According to HSE06, Rb2KOCl (110) in Cmcm, orthorhombic (film 7.9 angstroms in thickness) has an electron affinity of 0.8 eV.
According to GGA-PBEsol, B_O in Ti6O in C2/m, monoclinic (substituted fraction x = 1/4) has an electronic density of states near the Fermi level (within about 0.4 eV) of 0.961 states/eV per atom.
At the SevenNet-l3i5 (machine-learned potential) level, IrPdGe2 (100) in Pmn2_1, orthorhombic (film 3.6 angstroms in thickness) shows a surface energy per unit area of 0.7 J/m².
According to r²SCAN, neutral H_i in Cs4HBr3 in Cmmm, orthorhombic (supercell size: 32 atoms, reference: pure elements) has a ΔEf of 0.8 eV.
According to LDA, Si substituting for Ga in Mg2Ga2Al3 in C2/m (1 in 8) has an electronic density of states near the Fermi level (within about 0.4 eV) of 0.301 states/eV per atom.
At the LDA level, neutral Ge_i in Ge11Si in P1, triclinic (36-site supercell, μ_Ge at the Ge-rich limit) (remark: doubtful: it includes the strain energy of another functional's geometry) shows a ΔEf of 3.3 eV.
At the PBEsol+DMFT level, Al_Pt in Cu3Au-type MnPt3 (substituted fraction x = 1/24) shows a highest long-lived on-site d-electron moment in the paramagnetic (PM) phase of 3.949 μ_B and a max. instantaneous d moment of 4.056 μ_B.
At the rev-vdW-DF2 level, neutral Vac_Ba in Ba3Bi4O12 in Im-3, cubic (supercell size: 38 atoms, reference: pure elements) (remark: doubtful: it includes the strain energy of another functional's geometry) shows a ΔEf of 7.9 eV.
According to PET-OMat-S (machine-learned potential), SrAg2InGa (010) in Imm2, orthorhombic (film 4.5 angstroms in thickness) has a surface energy per unit area of 0.6 J/m².
At the HSE06 level, La6NiSn2 (111) in Fm-3m, cubic (film 11.7 angstroms in thickness) shows an electronic density of states near the Fermi level (within about 0.2 eV) of 1.047 states/eV per atom.
According to r²SCAN, BaSr5O6 in C2/m, monoclinic has a calculated bandgap energy of 3.4 eV.
At the r²SCAN level, Ge_As (site 4 of 4) in BiAs2S4 in P1, triclinic (substituted fraction x = 1/8) shows a substitutional energy of 0.6 eV.